Calculated properties

[WC] AuIn2 in Fm-3m, (110) surface, 11.8 Å film: average DOS within approximately ±0.2 eV of the Fermi level = 0.417 states/eV per atom
[DFT-PBE] C₄NbZr₃(112̄0) surface in No. 166, 8.2 Å film: average DOS within approximately ±0.2 eV of the Fermi level = 0.313 states/eV per atom
[DFT-PBEsol] L10 CuNi(110) surface, 10.5 Å film (remark: doubtful): average DOS within approximately ±0.2 eV of the Fermi level = 1.374 states/eV per atom
[r²SCAN+rVV10] ordered Sn₀.₅Ge₀.₅ in No. 12: average DOS within approximately ±0.2 eV of the Fermi level = 0.417 states/eV per atom
[DFT (LDA)] Ni₄W in No. 87: average DOS within approximately ±0.2 eV of the Fermi level = 0.943 states/eV per atom
[revPBE] Si₄TiV(001) surface in No. 13, 8.1 Å film: average DOS within approximately ±0.2 eV of the Fermi level = 0.625 states/eV per atom
[DFT-PBEsol] RuRh in P-6m2, (11-20) surface, 4.0 Å film: average DOS within approximately ±0.2 eV of the Fermi level = 2.241 states/eV per atom
[DFT-PBE] AgAu(101̄1) surface in No. 166, 10.1 Å film: average DOS within approximately ±0.2 eV of the Fermi level = 0.275 states/eV per atom
[DFT-PBEsol] eta-AuSn₄(001) surface in No. 68, 9.7 Å film: average DOS within approximately ±0.2 eV of the Fermi level = 0.450 states/eV per atom
[DFT (LDA)] RuO2 in P42/mnm, (001) surface, 7.7 Å film: average DOS within approximately ±0.2 eV of the Fermi level = 0.506 states/eV per atom
[DFT-PBE] CNTi₂(110) surface in No. 123, 6.4 Å film: average DOS within approximately ±0.2 eV of the Fermi level = 0.308 states/eV per atom
[PBE+D4] Ag₂AlCu₂(110) surface in No. 107, 4.2 Å film: average DOS within approximately ±0.2 eV of the Fermi level = 0.473 states/eV per atom
[DFT-r2SCAN] ordered W₀.₇₅Mo₀.₂₅(010) surface in No. 65, 6.7 Å film (remark: doubtful): average DOS within approximately ±0.2 eV of the Fermi level = 0.744 states/eV per atom
[DFT-r2SCAN] AgAl₄Co(112̄0) surface in No. 166, 4.1 Å film (remark: doubtful): average DOS within approximately ±0.2 eV of the Fermi level = 0.490 states/eV per atom
[DFT-r2SCAN] Al₂NbRuTi(110) surface in No. 107, 8.7 Å film: average DOS within approximately ±0.2 eV of the Fermi level = 0.560 states/eV per atom
[DFT-PBE] C₃Ta₂Ti(001) surface in No. 71, 9.4 Å film: average DOS within approximately ±0.2 eV of the Fermi level = 0.343 states/eV per atom